gallium zinc oxide (amorphous, 1 Ga per 1 Zn), O atom (bonded to 4 Zn; 2.55 Å from the defect) at an O vacancy holding one H (charge -1; as H on metal; the missing O was bonded to 2 Ga and 2 Zn; nearest metals Ga at 1.1 Å, Ga at 1.7 Å, Zn at 2.3 Å, Zn at 2.4 Å and Zn at 3.5 Å) by DFT-r2SCAN (remark: such values missed their lab check; a learned potential made the glass; metals trap two of the electrons) → ¹⁷O quadrupole coupling constant (C_Q) -3.32 MHz, asymmetry parameter η of the electric field gradient tensor 0.57
indium gallium oxide (amorphous, 2 In per 1 Ga), O atom (bonded to 2 In and 1 Ga at 1.82 to 2.12 Å), pristine, quenched model 3 by HSE06 on r2SCAN geometries (remark: such values missed their lab check; a learned potential made the glass) → ¹⁷O quadrupole coupling constant (C_Q) 6.12 MHz
amorphous Ga-Zn oxide (Ga:Zn = 1:5), O atom (bonded to 4 Zn; 2.11 Å from the defect) at interstitial H (charge -1; as a hydroxyl; nearest metals Zn at 2.3 Å, Zn at 2.3 Å, Zn at 2.4 Å, Zn at 2.4 Å and Zn at 2.5 Å) by DFT-r2SCAN (remark: such values missed their lab check; a learned potential made the glass; it may ionize in a larger cell; metals trap two of the electrons, and in HSE06 such forms are almost never as stable as charge +1; includes a lasting rearrangement of the glass) → ¹⁷O quadrupole coupling constant (C_Q) 2.16 MHz, asymmetry parameter η of the electric field gradient tensor 0.45
indium zinc oxide (amorphous, 5 In per 1 Zn), O atom (bonded to 3 In and 1 Zn; 3.30 Å from the defect) at an O vacancy (charge 0; the missing O was bonded to 3 In; nearest metals In at 2.3 Å, In at 2.3 Å, In at 2.4 Å, In at 2.8 Å and In at 3.2 Å) by HSE06 on r2SCAN geometries (remark: such values missed their lab check; a learned potential made the glass) → ¹⁷O quadrupole coupling constant (C_Q) -3.05 MHz
indium zinc oxide (amorphous, 1 In per 2 Zn), O atom (bonded to 1 In and 3 Zn; 3.66 Å from the defect) at an O vacancy holding one H (charge -1; as H on metal; the missing O was bonded to 3 Zn; nearest metals Zn at 1.7 Å, Zn at 1.7 Å, Zn at 2.8 Å, Zn at 3.1 Å and In at 3.1 Å) by HSE06 on r2SCAN geometries (remark: such values missed their lab check; a learned potential made the glass; it may ionize in a larger cell; metals trap two of the electrons, and in HSE06 such forms are almost never as stable as charge +1; includes a lasting rearrangement of the glass) → ¹⁷O quadrupole coupling constant (C_Q) 2.68 MHz
indium zinc oxide (amorphous, 2 In per 1 Zn), O atom (bonded to 3 In and 1 Zn; 2.80 Å from the defect) at interstitial H (charge +1; as a hydroxyl; nearest metals Zn at 2.5 Å, In at 2.6 Å, In at 2.6 Å, Zn at 2.7 Å and In at 2.8 Å) by LAK on r2SCAN geometries (remark: such values missed their lab check; a learned potential made the glass) → ¹⁷O quadrupole coupling constant (C_Q) -1.12 MHz
a-InGaZnO$_{4}$ at a low density of 5.24 g/cm³, O atom (bonded to 2 In and 1 Zn; 2.90 Å from the defect) at an O vacancy with one H 2.5 Å away (charge -1; as H on metal; the missing O was bonded to 2 In and 2 Zn; the metals nearest to the vacant site are In at 1.7 Å, Zn at 1.8 Å, In at 2.1 Å, Zn at 2.3 Å and Ga at 3.4 Å) by LAK on r2SCAN geometries (remark: such values missed their lab check; a learned potential made the glass; it may ionize in a larger cell; metals trap two of the electrons, and in HSE06 such forms are almost never as stable as charge +1) → ¹⁷O quadrupole coupling constant (C_Q) 5.32 MHz
amorphous phase of In-Ga-Zn-O with 2:1:3 cation stoichiometry, O atom (bonded to 1 In and 2 Zn at 1.90 to 2.11 Å), pristine, quenched model 4 by HSE06 on r2SCAN geometries (remark: such values missed their lab check; a learned potential made the glass) → ¹⁷O quadrupole coupling constant (C_Q) 3.72 MHz
indium gallium oxide (amorphous, 1 In per 2 Ga), O atom (bonded to 1 In and 2 Ga at 1.80 to 2.14 Å), pristine, quenched model 7 by DFT-r2SCAN (remark: such values missed their lab check; a learned potential made the glass) → ¹⁷O quadrupole coupling constant (C_Q) 4.34 MHz, asymmetry parameter η of the electric field gradient tensor 0.56
amorphous In-Ga-Zn oxide (In:Ga:Zn = 1:4:1), O atom (bonded to 2 Ga and 2 Zn; to 1 Ga and 2 Zn without the defect; 3.30 Å from the defect) at interstitial H (charge +1; as a hydroxyl; nearest metals Ga at 2.3 Å, In at 2.5 Å, In at 2.5 Å, Ga at 2.6 Å and Ga at 2.8 Å) by DFT-r2SCAN (remark: such values missed their lab check; a learned potential made the glass; the sign means little, as η is near 1) → ¹⁷O quadrupole coupling constant (C_Q) -3.23 MHz, asymmetry parameter η of the electric field gradient tensor 0.93
amorphous In-Ga-Zn oxide (In:Ga:Zn = 3:2:1), O atom (of a hydroxyl; neighbours Ga at 1.96 Å (which has 4 O), Zn at 2.07 Å (4 O), Ga at 2.09 Å (4 O); H at 0.980 Å; 0.98 Å from the defect) at interstitial H (charge -1; as a hydroxyl; nearest metals Ga at 2.3 Å, Ga at 2.6 Å, Zn at 2.6 Å, Ga at 2.7 Å and In at 2.9 Å) by DFT-r2SCAN (remark: such values missed their lab check; a learned potential made the glass; it may ionize in a larger cell; metals trap two of the electrons, and in HSE06 such forms are almost never as stable as charge +1) → ¹⁷O quadrupole coupling constant (C_Q) -4.74 MHz, asymmetry parameter η of the electric field gradient tensor 0.26
gallium zinc oxide (amorphous, 2 Ga per 1 Zn), O atom (neighbours Ga at 1.85 Å (which has 4 O), Ga at 1.92 Å (4 O), Zn at 1.95 Å (3 O); 1.98 Å from the defect) at an O vacancy (charge +2; the missing O was bonded to 2 Ga and 1 Zn; nearest metals Ga at 2.3 Å, Zn at 2.3 Å, Ga at 2.4 Å, Ga at 3.1 Å and Ga at 3.4 Å) by LAK on r2SCAN geometries (remark: such values missed their lab check; a learned potential made the glass) → ¹⁷O quadrupole coupling constant (C_Q) 5.18 MHz, asymmetry parameter η of the electric field gradient tensor 0.51